Within r²SCAN molecular dynamics, a recoiling Si atom in SiO2 (α-quartz structure, bonded to 4 O, 180-atom cell at 0 K, kicked about 3° off [0001], 42° from pointing at a bonded neighbour, on a line that passes 0.9 Å from the O atom 4.3 Å ahead, one trajectory after a recoil of 46.9 eV) is found to have a recoil atom kinetic energy after 414.99 fs of 0.12 eV.

Within r²SCAN molecular dynamics, a struck W lattice atom in Se2 W1 (2H polytype, 6-fold Se-coordinated, 150-atom supercell at 0 K, r2SCAN+rVV10 lattice constants, recoil along [-0.32 1 -0.68 -0.47], 16° from the nearest bond direction, impact parameter 0.7 Å to the Se atom 2.4 Å ahead, single trajectory at a 29.7 eV recoil) is found to have a recoil atom kinetic energy after 1062.24 fs of 0.21 eV and a recoil atom kinetic energy after 1587.24 fs of 0.06 eV.

Within r²SCAN molecular dynamics, a struck Al lattice atom in Al1 Sb1 (F-43m, no. 216) (single 20.6 eV recoil along [-1 0.15 0.55] in a 144-atom cell at 0 K, 4-fold Sb coordination, launched 46° from the vector to a bonded neighbour, initial line of flight passing 1.2 Å from the Sb atom 5.0 Å ahead) is found to have a recoil atom kinetic energy after 36.29 fs of 3.52 eV, a recoil atom kinetic energy after 54.05 fs of 7.04 eV, a recoil atom kinetic energy after 82.38 fs of 1.36 eV, a recoil atom kinetic energy after 122.63 fs of 1.62 eV, a recoil atom kinetic energy after 182.13 fs of 1.75 eV and a recoil atom kinetic energy after 274.01 fs of 0.65 eV.

A struck Ga lattice atom in Ga1 P1 (F-43m, no. 216) (single 27.1 eV recoil along [-1 0.15 0.55] in a 144-atom cell at 0 K, 4-fold P coordination, launched 46° from the vector to a bonded neighbour, initial line of flight passing 1.1 Å from the P atom 4.4 Å ahead) was studied in r²SCAN molecular dynamics, where its recoil atom kinetic energy after 58.31 fs equals 1.81 eV, its recoil atom kinetic energy after 85.65 fs equals 1.61 eV, its recoil atom kinetic energy after 130.96 fs equals 1.47 eV, its recoil atom kinetic energy after 196.35 fs equals 0.49 eV, its recoil atom kinetic energy after 293.5 fs equals 0.90 eV and its recoil atom kinetic energy after 436.8 fs equals 0.03 eV.

Within r²SCAN molecular dynamics, a recoiling Te atom in Sb2Te3 (tetradymite structure, bonded to 3 Sb, 140-atom cell at 0 K, at r2SCAN+rVV10's lattice, kicked along [0.93 -1 0.07 -0.01], 36° from pointing at a bonded neighbour, on a line that passes 1.8 Å from the Sb atom 2.4 Å ahead, one trajectory after a recoil of 8.29 eV) is found to have a recoil atom kinetic energy after 81.26 fs of 2.51 eV, a recoil atom kinetic energy after 118.36 fs of 1.71 eV, a recoil atom kinetic energy after 177.77 fs of 0.24 eV, a recoil atom kinetic energy after 267.77 fs of 0.05 eV, a recoil atom kinetic energy after 395.27 fs of 0.54 eV and a recoil atom kinetic energy after 590.27 fs of 0.19 eV.

Within r²SCAN molecular dynamics, a struck F lattice atom in Al1 F3 (α-AlF3, 2-fold coordinated by Al, 176-atom supercell at 0 K, recoil along [-0.58 -0.37 0.94 1], 82° from the nearest bond direction, impact parameter 0.9 Å to the F atom 2.8 Å ahead, single trajectory at 18.8 eV recoil energy) is found to have a recoil atom kinetic energy after 30.89 fs of 2.06 eV, a recoil atom kinetic energy after 44.8 fs of 0.23 eV, a recoil atom kinetic energy after 69.83 fs of 0.73 eV, a recoil atom kinetic energy after 101.85 fs of 0.33 eV, a recoil atom kinetic energy after 152.94 fs of 0.33 eV and a recoil atom kinetic energy after 226.49 fs of 0.10 eV.

A struck O lattice atom in N2 O1 Si2 (sinoite-type, c < b < a setting, 2-coordinated by Si, 200-atom cell, T = 0 K, PKA direction ~3° from [001], 79° from the closest bond direction, passing 0.2 Å from the O atom 4.8 Å ahead, one run, E_PKA = 17.2 eV) was studied in r²SCAN molecular dynamics (remark: may be off, as a trajectory didn't conserve energy well), where its recoil atom kinetic energy after 3.12 fs equals 16.64 eV, its recoil atom kinetic energy after 3.91 fs equals 16.33 eV, its recoil atom kinetic energy after 5.48 fs equals 15.44 eV, its recoil atom kinetic energy after 8.71 fs equals 12.44 eV, its recoil atom kinetic energy after 12.22 fs equals 8.40 eV and its recoil atom kinetic energy after 18.81 fs equals 4.25 eV.

Within r²SCAN molecular dynamics, a struck Ga lattice atom in ordered In0.5Ga0.5As (CuAu ordered zinc-blende supercell of 144 atoms at 0 K, atom with 4 As bonds kicked with 8.29 eV along [-0.75 1 0.93], 65° off the nearest bond direction, passing within 2.0 Å of the In atom 3.6 Å ahead, single trajectory) is found to have a recoil atom kinetic energy after 5.19 fs of 8.09 eV, a recoil atom kinetic energy after 7.56 fs of 7.92 eV, a recoil atom kinetic energy after 12.4 fs of 7.50 eV, a recoil atom kinetic energy after 17.38 fs of 7.05 eV, a recoil atom kinetic energy after 27.81 fs of 6.18 eV and a recoil atom kinetic energy after 39.04 fs of 5.17 eV.

A struck Si lattice atom in N4 Si3 (one simulation in a β-Si3N4-type supercell of 182 atoms at 0 K, 106 eV transferred to an atom bound to 4 nitrogen atoms, directed roughly 3° off [0001] and 31° off the direction of a bonded atom, along a line passing 0.1 Å from the silicon atom 2.9 Å further on) was studied in r²SCAN molecular dynamics, where its recoil atom kinetic energy after 412.98 fs equals 0.11 eV.